We ran r2SCAN+rVV10 on a loss peak (mostly the O-H stretch of hydrogen-bonded OH bonded to Si) in the infrared difference spectrum (after less before, reacting groups only, field normal to the surface, 20 cm-1 line width) of the step O-H* + Si(nPr)(OMe)3 → O-Si(OMe)3* + C3H8 on amorphous SiO2 with 4.1 OH/nm² (1.5 nm² cell) (remark: not checked against measurements; one small patch, and a learned potential made the glass; the product may have lower forms) and found that its equivalent single-line IR intensity of the bleach (peak-height basis, per cell) is 12 km/mol. When a loss peak (mostly the O-H stretch of weakly hydrogen-bonded OH bonded to two Al; the higher in wavenumber of 2 such) in the infrared difference spectrum (after less before, reacting groups only, field normal to the surface, 20 cm-1 line width) of the step O-H* + O-SiMe2(NMe2)* → (O)2SiMe2* + HNMe2 (earlier: SiMe2(NMe2)2 binds at O-H and loses NMe2 as HNMe2) on hydroxylated (0001) surface of α-Al2O3 at a bridging OH coverage of 15.3 nm⁻² (1.4 nm² cell) is calculated with r2SCAN+rVV10 (remark: not checked against measurements; the product may have lower forms), the equivalent single-line IR intensity of the bleach (peak-height basis, per cell) is 37 km/mol.